Computed values

formula; case; functional; remark; intensity-weighted band center in the harmonic approximation [cm⁻¹]; harmonic vibrational frequency upon H-to-D isotopic substitution [cm⁻¹]
α-cristobalite SiO2(101) with 4.9 single silanols per nm²; "band of the O-H stretch of weakly hydrogen-bonded OH bonded to Si (the lower in wavenumber of 2 such; 2 modes per cell) at the reacting site before the step O-H* + SiMe3(OEt) → O-SiMe2(OEt)* + CH4, 1.6 nm² cell"; r²SCAN+rVV10; such values missed their lab check in r2SCAN+rVV10; 3696; 2692